Computed values

We ran PBEsol ΔSCF on r²SCAN+rVV10 geometries on a Cl atom (bonded to Cl, and to Ga of the surface) of intact adsorbed Cl2 on pristine GaN(10-10) (coverage 1.01 per nm²) (remark: its lab check passed, but had no case like this; at best metastable, as a reacted form is lower; less sure, as electrons probably drifted into a level that the hole pulls down) and found that its Cl 2p3/2 core ionization energy (relative to the vacuum level of the surface with no adsorbate, calibrated using one experimental peak) is 204.71 eV.
We ran r2SCAN on Zr on Si's site next to interstitial O in α-quartz SiO2 [P3221] (net spin 1 μB at charge -1 and 0 μB at charge -2, in a metastable form at charge -1) (remark: such values missed their lab check) and found that its photoluminescence linewidth at 0 K for recombination of a conduction-band electron with the defect in charge state -1 is 0.71 eV and its spectral width of the emission at T = 0 K (h⁺ capture, initial q = -2) is 0.55 eV.
When the reaction Rh(CH2CHCHCH2)(Cp)* → Rh(cyclo[CCHCHCHCH])(CH2CHCHCH2)* + H* on Rh(211) precovered with 11.2 H per nm² (1.78 nm² cell) is calculated with optB88-vdW//rev-vdW-DF2 (remark: the same calculation in rev-vdW-DF2 missed its lab check on clean surfaces' barriers; it binds differently on the clean surface), the coverage-induced shift of the transition-state energy from its clean-surface value, both relative to the gas phase is 1.06 eV.
When arsenic at a substitutional site next to tellurium at a substitutional site in silicon (net spin 1 μB at charge +2 and 0 μB at charge +1) is calculated with r2SCAN (remark: it has rearranged away from the named sites; the pair isn't bound at some charges; one vibration describes it poorly; one charge would lose its carrier to a band; from an extrapolated curve; such values missed their lab check), the electron–phonon coupling strength (Huang–Rhys factor) in charge state +2, from the geometry of charge state +1 is 32.
When the band of the Al-O stretch of OH bonded to Al (mixed with the motion of the slab's own bonds; one mode per cell) at the reacting site after the step O-H* + Hf(NMe2)4 → O-Hf(NMe2)3* + HNMe2 on (10-10) face of AlN whose topmost Al atoms each carry one OH and whose topmost N atoms each carry one H (0.9 nm² cell) is calculated with rev-vdW-DF2 (remark: the product may have lower forms), the mean internuclear distance r of the bonds taking part in the stretch is 1.751 Å.
We ran r2SCAN on an O atom (bonded to 4 Zn at 1.89 to 2.10 Å) in amorphous Ga-Zn oxide (Ga:Zn = 1:5) (defect-free, quenched sample 4) (remark: such values missed their lab check; a learned potential made the glass) and found that its ¹⁷O quadrupolar coupling constant C_Q is -2.86 MHz and its asymmetry parameter η of the electric field gradient tensor is 0.72.
We ran HSE06 on r²SCAN geometries on a Ga atom (bonded to 4 O at 1.83 to 1.90 Å) (the highest in coupling of 3 such) in a-GaZnO (Ga:Zn = 5:1) (defect-free, quenched sample 7) (remark: such values missed their lab check; a learned potential made the glass) and found that its ⁷¹Ga quadrupolar coupling constant C_Q is 20.4 MHz.
When one V atom on free-standing monolayer 1H-MoSe2 with O in place of one Se of the upper face (at the transition state for passing through) is calculated with r²SCAN+rVV10, the vertical displacement from the sheet midplane, upward positive is -0.92 Å, the QTAIM charge of V is 1.08 e, the Hirshfeld magnetic moment of V is 0.79 μB, the spin moment of the whole cell (N↑ − N↓) is 1 μB, the shortest V-O distance is 2.03 Å and the shortest V-Mo distance is 2.05 Å.
When an O atom (bonded to 4 Zn; 2.62 Å from the defect) at interstitial H (charge -1; as H on metal; nearest metals Zn at 1.7 Å, In at 1.9 Å, Zn at 2.2 Å, Zn at 3.3 Å and Zn at 3.3 Å) in amorphous In-Ga-Zn oxide (In:Ga:Zn = 5:1:6) is calculated with r2SCAN (remark: not checked against measurements; a learned potential made the glass; usually not the lowest form at this charge; without the cell's charged background, about 0.2 eV higher per unit of positive charge; with the core hole its sign may differ), the ΔEB(O 1s, initial state) with respect to the pristine-film O average is 0.08 eV and the initial-state O 1s core-level shift (CLS) from the same atom's binding energy in the pristine structure is -0.57 eV.
We ran RPBE on a single manganese atom on the (0001) face of magnesium (remark: the same calculation in r2SCAN+rVV10 missed its lab check on barriers) and found that its surface migration energy by the hopping mechanism, easiest direction is 0.011 eV.
When a lone Co adatom on stepped Al(111) at the B step (triangular microfacet) is calculated with r²SCAN+rVV10 (remark: this method missed its lab check on barriers; the adatom is metastable, as it's lower once it enters or rearranges the surface; it may sink or react before it hops; a lower route may have been missed), the Ea for step descent by hopping (initial state at the upper step edge) is 0.582 eV.
We ran PBEsol on randomly placed Hf atoms on Ru sites in ruthenium [P63/mmc, #194] (3.1 per 100 lattice sites) and found that its DOS at EF is 0.80 states/(eV atom).
We ran r²SCAN ΔSCF on r²SCAN+rVV10 geometries on a surface Co atom (bonded to H and 9 Co, and to O of the adsorbate; 0.1 Å above the adsorbate-free surface's top heavy atom) beside the adsorbed product of the step H2O → OH* + H* (H2O dissociates at a bond to H) on bare Co(0001) (coverage 1.19 per nm²) (remark: the product may have lower forms; about the mean of a spin-split line) and found that its XPS chemical shift of Co 2p3/2 from the substrate component is -0.05 eV, its Co 2p3/2 initial-state shift vs. the substrate line is -0.14 eV and its Co 2p3/2 core-level shift from the substrate line (final-state part only) is 0.09 eV.
We ran optB88-vdW//rev-vdW-DF2 on Si3H8 adsorbed on Si-terminated C54-TiSi2(111) precovered with 3.9 (Cp) per nm² (1.82 nm² cell) (remark: the same calculation in rev-vdW-DF2 missed its lab check on clean surfaces; it may split as it lands; an adsorbed state may be short-lived; the layer has a lower arrangement that the search missed; the clean surface's cell may differ in width; it binds differently on the clean surface) and found that its shift in adsorption energy vs. the clean surface (positive if weaker) is 0.07 eV.
We ran ωB97X-D3(BJ) on the gas-phase protolysis Mo(CH2CHCH2)Cp(CO)2 + HBr → MoCpBr(CO)2 + CH3CHCH2 and found that its distance between the Mo and C atoms of the reacting bond in the first reactant is 2.20 Å, its Mayer bond index for the Mo-C bond that reacts in the first reactant is 1.98, its Hirshfeld charge of Mo in the first reactant is 0.38 e, its separation between the H and Br atoms of the second reactant's reacting bond is 1.42 Å and its Mayer bond order of the reacting H-Br bond in the second reactant is 0.99.
When an O atom (bonded to 4 In; 2.88 Å from the defect) at an O vacancy (charge +2; the missing O was bonded to 3 In; nearest metals In at 2.1 Å, In at 2.2 Å, In at 2.4 Å, In at 2.8 Å and In at 3.3 Å) in am-In2O3 is calculated with r2SCAN (remark: not checked against measurements; a learned potential made the glass; without the cell's charged background, about 0.2 eV higher per unit of positive charge; with the core hole its sign may differ), the ΔEB(O 1s, initial state) with respect to the pristine-film O average is 0.45 eV and the initial-state O 1s core-level shift (CLS) from the same atom's binding energy in the pristine structure is 0.17 eV.